Task: estimate the r2SCAN+rVV10 result for monolayer Al2Te3 in the α-In2Se3 structure (concerted switching at fixed lattice vectors, initial configuration with the CN = 4 metal below and the CN = 6 metal above, s the path length through all atomic coordinates) (remark: not checked against measurements).
Answer: electrostatic potential step at s = 0.28 Å (vacuum above minus below) -1.43 V, electrostatic potential step at s = 0.56 Å (vacuum above minus below) -1.38 V, electrostatic potential step at s = 0.84 Å (vacuum above minus below) -1.30 V, electrostatic potential step at s = 1.14 Å (vacuum above minus below) -1.17 V, electrostatic potential step at s = 1.44 Å (vacuum above minus below) -1.04 V and electrostatic potential step at s = 1.75 Å (vacuum above minus below) -0.86 V